r2SCAN+U run on In2VF4 (Pbam) finished: number of electrons in occupied 2p states per F atom = 5.6, band center ε_2p − E_F of occupied F states = -6.48 eV
DFT-r2SCAN run on SrAgZn (Pnma) finished: number of electrons in occupied 4d states per Ag atom = 9.9, band center ε_4d − E_F of occupied Ag states = -5.06 eV, number of electrons in occupied 3d states per Zn atom = 10, band center ε_3d − E_F of occupied Zn states = -7.43 eV
r2SCAN+U run on Rb3Sr2NpO6 (C2/m) finished: number of electrons in occupied 4p states per Rb atom = 5.9, VBM-referenced center of mass of the occupied Rb 4p partial DOS = -11.52 eV, number of electrons in occupied 6d states per Np atom = 1.7, VBM-referenced center of mass of the occupied Np 6d partial DOS = -3.46 eV, number of electrons in occupied 5f states per Np atom = 3.6, VBM-referenced center of mass of the occupied Np 5f partial DOS = -1.60 eV
DFT-r2SCAN run on cubic PdPtIn₂ (Fm3̄m, no. 225) finished: number of electrons in occupied 5p states per In atom = 2.1, band center ε_5p − E_F of occupied In states = -4.30 eV